Computed values

CoNi$_3$Si$_8$ (Cmmm), Cu$_\text{Ni}$ (site 1 of 2), 1-in-6 replacement by PBEsol → substitution energy E$_{sub}$ 1.99 eV
Hf$_2$CH (R$\bar{3}$m), O$_\text{C}$, 1-in-7 replacement by rSCAN (remark: doubtful: it includes the strain energy of another functional's geometry) → substitution energy E$_{sub}$ -2.81 eV
ordered Ge$_{0.4}$Si$_{0.6}$ (P$\bar{1}$), As$_\text{Ge}$ (next to 2 Ge and 2 Si), 1-in-16 replacement by PET-MAD-S 1.6 (machine-learned potential) → substitution energy E$_{sub}$ 0.24 eV
ordered In$_{0.5}$Ga$_{0.5}$P$_{0.75}$As$_{0.25}$ (R3m), Pb$_\text{In}$ (next to 4 P), 1-in-8 replacement by PET-MAD-S 1.6 (machine-learned potential) → substitution energy E$_{sub}$ 1.48 eV
TaC (P6$_3$mc), B$_\text{C}$ (site 1 of 2), 1-in-16 replacement by r²SCAN (remark: doubtful) → substitution energy E$_{sub}$ 1.11 eV
TaVC (P$\bar{3}$m1), Zr$_\text{V}$, 1-in-8 replacement by PBE (remark: doubtful: it includes the strain energy of another functional's geometry) → substitution energy E$_{sub}$ 0.33 eV
SnGe$_{11}$ (P3m1), B$_\text{Ge}$ (site 10 of 11), 1-in-44 replacement by PET-OMAD-S (machine-learned potential) → substitution energy E$_{sub}$ 0.93 eV
MgZn5S3Se3 (P3m1), Al substituting for Zn (site 1 of 5), 1 in 15 by PBEsol → substitution energy E$_{sub}$ 1.00 eV
EuCd$_2$As$_2$ (P$\bar{3}$m1), Y$_\text{Eu}$, 1-in-6 replacement by PBEsol → substitution energy E$_{sub}$ 0.73 eV
InGaO$_3$ (R32), F$_\text{O}$ (next to 2 Ga), 1-in-24 replacement by PBEsol+D3(BJ) (remark: doubtful: it includes the strain energy of another functional's geometry) → substitution energy E$_{sub}$ 0.00 eV
ordered W$_{0.5}$Mo$_{0.5}$S$_{1.5}$Se$_{0.5}$ (R3m), As$_\text{Se}$, at a (0001) biaxial strain of -1.5% (ordered structure's axes), site fraction 1/4 by LDA (remark: doubtful: it includes the strain energy of another functional's geometry) → substitution energy E$_{sub}$ 1.65 eV
TaWSe$_4$ (P$\bar{6}$m2), I$_\text{Se}$ (next to 3 Ta), 1-in-16 replacement by rev-vdW-DF2 → substitution energy E$_{sub}$ 0.03 eV
Sn$_3$PbSe$_4$ (Pm$\bar{3}$m), Cu$_\text{Sn}$, 1-in-12 replacement by LDA (remark: doubtful: it includes the strain energy of another functional's geometry) → substitution energy E$_{sub}$ 1.74 eV
Ge$_2$PBr, C$_\text{P}$ in a sheet, in-plane biaxial strain ε = +2%, substitution fraction 1/8 by PBE (remark: doubtful: it includes the strain energy of another functional's geometry) → substitution energy E$_{sub}$ 2.38 eV
ordered Ge$_{0.75}$Si$_{0.25}$ (P$\bar{6}$m2), Al$_\text{Si}$, 1-in-8 replacement by PET-OMAD-S (machine-learned potential) → substitution energy E$_{sub}$ 0.23 eV
YSc$_2$N$_3$ (P2/m), S$_\text{N}$ (site 4 of 4), 1-in-12 replacement by MACE-MPA-0+D3(BJ) (machine-learned potential) → substitution energy E$_{sub}$ -0.04 eV
PbSnSSe (R3m), Ga substituting for Sn, 1 in 7 by r²SCAN (remark: doubtful) → substitution energy E$_{sub}$ 0.31 eV
Hg (P6/mmm), Mg$_\text{Hg}$ (11-fold site), 1-in-27 replacement by PET-OMat-S (machine-learned potential) → substitution energy E$_{sub}$ -0.10 eV
Cu$_2$HgSiSe$_4$ (I$\bar{4}$), Bi$_\text{Si}$, 1-in-4 replacement by SevenNet-l3i5+D3(BJ) (machine-learned potential) → substitution energy E$_{sub}$ 0.91 eV
ScZnAlO$_4$ (R3m), Si$_\text{Al}$, 1-in-4 replacement by PBE (remark: doubtful: it includes the strain energy of another functional's geometry) → substitution energy E$_{sub}$ 3.36 eV
C15 MgZn2 (Fd-3m), Ti substituting for Mg, 1 in 8 by PBEsol → substitution energy E$_{sub}$ -0.18 eV
hexagonal ZnIn$_2$S$_4$ (P6$_3$mc), Fe$_\text{Zn}$, 1-in-6 replacement by r2SCAN+D3(BJ) → substitution energy E$_{sub}$ 0.98 eV
Pt$_3$CuAl$_4$ (R3), Ge$_\text{Al}$ (next to 1 Cu and 6 Pt), 1-in-16 replacement by PBE (remark: doubtful: it includes the strain energy of another functional's geometry) → substitution energy E$_{sub}$ 1.84 eV
Rb2ClI (P4/mmm), Se substituting for Cl, 1 in 8 by MACE-MPA-0 (machine-learned potential) → substitution energy E$_{sub}$ 2.53 eV